First-principles data

Sn2Si4C5Ge (space group Pmm2), at 5 GPa by r²SCAN+SOC -> near-Fermi-level density of states (DOS, window half-width ≈ 0.4 eV) 0.065 states/eV per atom